DFT results

Task: estimate the LAK result for ZrRuSi (P4/nmm).
Answer: electronic density of states near the Fermi level (within about 0.2 eV) 0.430 states/eV per atom

Q: What does r2SCAN give for Co6ZrP4 (P-6m2) (+1.2% (10-10) biaxial strain)?
A: The lattice constant c is 3.489 Å, the mass density is 7.513 g/cc, the average nearest-neighbour interatomic distance is 2.237 Å, the shortest bond length from P to its first coordination sphere is 2.155 Å, the maximum first-shell bond length around phosphorus is 2.346 Å and the strain along the (10-10) plane normal is -0.924 %.

Task: estimate the HSE06 result for double perovskite TaYbBa2O6 (remark: 4f levels left out).
Answer: calculated minimum direct band gap 4.968 eV

Q: What does r2SCAN give for Sn2LaNaO6 (P4/mmm)?
A: The mean atomic volume is 13 Å3/atom.